Computed values

LaYAl2 [P4/mmm] by MS0 -> density of states within about 0.2 eV of the Fermi level 0.352 states/eV per atom, mean Fermi velocity 4.998 10⁵ m/s